WSi2O6 in C2/c; r2SCAN+U; shear modulus: 58 GPa; Young's modulus: 150 GPa
Sr2Bi in I-42d; r2SCAN; shear modulus: 15 GPa; Young's modulus: 36 GPa
YScN2 in Fd-3m; r2SCAN; shear modulus: 140 GPa; Young's modulus: 336 GPa
orthorhombic Nb4IrB4 in Immm; r2SCAN; shear modulus: 154 GPa; Young's modulus: 389 GPa